HSE06 on r²SCAN geometries gives an In atom (bonded to 6 O at 2.08 to 2.31 Å) in low-density amorphous InGaZnO4 (4.75 g/cm³) (defect-free, melt-quenched sample 7) (remark: such values missed their lab check, which had only other elements; a learned potential made the glass) a ¹¹⁵In quadrupole coupling C_Q (eQV_zz/h) of 151 MHz.